DFT results

DFT (PBEsol) predicts that Mn2Ni4PtPd (Pmmm) (+2.25% biaxial strain in the (001) plane, other dimensions held) has a net magnetic moment of 1.21 μB per atom.
AM05 gives Rb2UO4 (Cmmm) a mean electronic relative permittivity of 2.888 and a long-wavelength refractive index (mean over directions) of 1.699.